Calculated properties

With PBEsol, we obtain for YAgAl [Imm2] a minimum optical phonon frequency ω_min at the Γ point (imaginary modes negative) of 70.62 cm⁻¹.

With HSE06, we obtain for Pd2CuGa [P4/mmm] (+1.6% biaxial strain in the (001) plane, other dimensions held) a calculated band gap of 0.00 eV.

With LDA, we obtain for Cs2NaNbOF5 [I4mm] (remark: doubtful: the average over energy may be far from the value at the Fermi level itself, and can even change the other way) an electronic density of states near the Fermi level (within about 0.2 eV) of 0.539 states/eV per atom.

With r2SCAN, we obtain for PdNi3 [I4/mmm] an elastic modulus C13 of 164.1 GPa, an elastic modulus C33 of 287.7 GPa, an elastic modulus C44 of 111.1 GPa, a largest atomic spin magnetic moment of 0.873 μ_B, a polycrystalline Poisson's ratio ν (Hill average) of 0.314 and a longitudinal sound velocity vl (polycrystalline) of 5.667 km s⁻¹.